DFT results

Task: estimate the rev-vdW-DF2 result for BH2OC(CF3)(CHC(CF3)(O)) adsorbed on Ru(0001).
Answer: nearest surface Ru distance from adsorbate B 2.12 Å, nearest surface Ru distance from adsorbate H 1.74 Å, nearest surface Ru distance from adsorbate O 2.02 Å, nearest surface Ru distance from adsorbate C 2.19 Å, length of the longest B-H bond within the adsorbed species 1.37 Å and boron–oxygen bond length in the adsorbate 1.42 Å

Q: What does rev-vdW-DF2 give for BO adsorption on Ru/Si-terminated CsCl-type RuSi(110)?
A: The nearest surface Ru distance from adsorbate B is 2.04 Å and the boron–oxygen bond length in the adsorbate is 1.25 Å.

Q: What does r²SCAN+rVV10 give for BMe3 adsorbed on bare RuAl(110) (non-dissociative adsorption, θ = 1.00 nm⁻²)?
A: The minimum B-Ru distance between adsorbate B and surface Ru is 2.58 Å, the minimum C-Ru distance between adsorbate C and surface Ru is 2.39 Å, the minimum H-Ru distance between adsorbate H and surface Ru is 1.85 Å, the largest change in d(B–C) from the free to the adsorbed molecule is 0.079 Å and the largest change in d(C–H) from the free to the adsorbed molecule is 0.079 Å.